Calculated properties

According to DFT-PBEsol, orthorhombic Co6Zn3Si2Ge (space group Cmmm) (+1% biaxial strain in the (001) plane) (remark: without LO-TO splitting) has a top optical phonon of 376 cm-1.
At the hybrid DFT (HSE06) level, KNaPH (space group P3m1) (remark: without LO-TO splitting) shows a top optical phonon of 2226 cm-1.
At the DFT (r2SCAN) level, tetragonal InGaAsSb (space group P4mm) (+1.5% biaxial strain in the (001) plane, other dimensions held) shows a resistivity times mean free path, ρλ (in the basal plane) of 12.40 10⁻¹⁶ Ω m², a resistivity times mean free path, ρλ (along c) of 67.83 10⁻¹⁶ Ω m², an energy relative to the unstrained cell of 4.060 meV/atom and a mean in-plane stress, positive in tension of 1.654 GPa.
At the PET-OMat-S (machine-learned potential) level, tetragonal Hf2Au3Ag (space group P4mm) (remark: without LO-TO splitting) shows a top optical phonon of 157 cm-1.
At the SOGGA level, tetragonal LaAgMgAl4 (space group P4/mmm) (on the lattice of LaAgMgIn4) (remark: without LO-TO splitting) shows a top optical phonon of 232 cm-1.
At the DFT (r2SCAN) level, trigonal Al3AsSb2 (space group P3m1) (at 1 GPa) shows a computed band gap of 0.88 eV.
According to PET-OMAD-S (machine-learned potential), rhombohedral CaCu4As2 (space group R-3m) has a volume of 15.5 Å³/atom.
According to rSCAN, trigonal GaBNSb (space group P3m1) has a density of states within about 0.2 eV of the Fermi level of 0.112 states/eV per atom.
At the rSCAN level, CaCuNiP2 (space group I-4m2) shows a density of states within about 0.2 eV of the Fermi level of 0.254 states/eV per atom.
According to PBEsol+D4, zinc blende aluminium arsenide (+1% biaxial strain in the (111) plane) has an energy relative to the unstrained cell of 2.236 meV/atom and a mean in-plane stress, positive in tension of 1.575 GPa.
According to DFT (r2SCAN), trigonal SrGeTeO6 (space group P312) has a lowest optical phonon at the zone centre (negative if imaginary) of 126.5 cm⁻¹, a mean lattice thermal conductivity at 300 K of 9.839 W/(m K), a lattice thermal conductivity across the c axis at 300 K of 12.08 W/(m K), a lattice thermal conductivity along the c axis at 300 K of 5.358 W/(m K) and a mean lattice thermal conductivity at 300 K with a single isotope of each element of 10.01 W/(m K).
At the DFT-PBEsol level, rhombohedral Ba2ZnSi (space group R3m) (on the lattice of Ba2AuSi) (remark: doubtful) shows a phonon-limited resistivity at 300 K of 104.1 μΩ cm.
At the DFT-PBEsol level, orthorhombic Ba6Sr2MgCa3 (space group Imm2) (-0.75% uniaxial strain along [100]) (remark: without LO-TO splitting) shows a top optical phonon of 127 cm-1.
At the DFT (r2SCAN) level, CaAlGaSe4 (space group Ama2) shows a mean electron mass of 0.46 m_e.
According to r²SCAN+rVV10, monoclinic NaO3 (sodium ozonide) (space group P21) has an energy of formation of -0.55 eV/atom.
According to hybrid DFT (HSE06), monoclinic Na2CdSnS3Se (space group Cm) has an energy of formation of -0.87 eV/atom.